Calculated properties

Q: What does HSE06 on r2SCAN geometries give for SiGe (F-43m) with 6.25% of the Si atoms replaced by V (1.5×10²¹ cm⁻³) (ordered alloy, neutral dopants in a periodic supercell, undoped r2SCAN lattice parameters, without SOC) (remark: not checked against measurements; unreliable, as the coarse k-mesh may polarize the carriers falsely; its carriers are neither clearly free nor bound)?
A: The spin splitting of the conduction band edge (minority minus majority) is 0.050 eV.